Computed values

With r2SCAN+rVV10, we obtain for a free-standing (-111) slab of monoclinic (P21/c) ZrO<sub>2</sub> with 6 cation layers (2 Al_Zr and 1 V_O in a bare 2×1 cell of 89 Å², dopants in the first subsurface cation layer) (remark: not checked against measurements) an E<sub>sol</sub> (α-Al2O3 and m-ZrO<sub>2</sub> references) of 1.486 eV per Al and a Δ(E<sub>vac</sub>,near − E<sub>vac</sub>,far) on doping (faces near to and far from the dopants) of -0.21 eV.